Li4TiOsO6 in C2 by r2SCAN meta-GGA => CBM effective mass 17.00 m_0
rhombohedral B4 Ga3 O12 Sn1 in R32, #155 by r2SCAN meta-GGA => CBM effective mass 3.30 m_0
HfZr3O8 in P1 by r2SCAN meta-GGA => CBM effective mass 2.90 m_0
Ca3Mg2V3O12 in I41/acd by r2SCAN+U => CBM effective mass 21.00 m_0
monoclinic H4 K2 O6 Te1 in C2/c, #15 by r2SCAN+rVV10 => CBM effective mass 0.59 m_0
MnAsO4 in Pnc2 by r2SCAN+U => CBM effective mass 3.80 m_0
monoclinic barium bismuth molybdenum oxide (BaBi2Mo4O16) in C2/c, #15 by r2SCAN meta-GGA => CBM effective mass 2.90 m_0
K3Sr(PO4)2 in C2/m by r2SCAN meta-GGA => CBM effective mass 32.00 m_0
fcc Kr in Fm-3m, #225 by r2SCAN+rVV10 => CBM effective mass 0.45 m_0; vs lab value: electron mass = 0.5 m_e (solid, from Wannier series of methyl iodide impurity, impurity absorption spectra)
RbInAl2Cl8 in R-3 by r2SCAN+rVV10 => CBM effective mass 0.76 m_0
trigonal Mo1 Se4 Te4 W3 in P3m1, #156 by r2SCAN+rVV10 => CBM effective mass 0.47 m_0
CsCeTeCl2 in Cmcm by r2SCAN+rVV10 => CBM effective mass 0.60 m_0
monoclinic lead titanium fluoride (Pb2TiF8) in C2/m, #12 by r2SCAN meta-GGA => CBM effective mass 12.00 m_0
LiPaSnS4 in Imma by r2SCAN+rVV10 => CBM effective mass 7.10 m_0
orthorhombic cesium manganese americium selenide (CsMnAmSe3) in Cmcm, #63 by r2SCAN+rVV10 => CBM effective mass 6.80 m_0
Zr2IBr5 in Amm2 by r2SCAN+rVV10 => CBM effective mass 1.60 m_0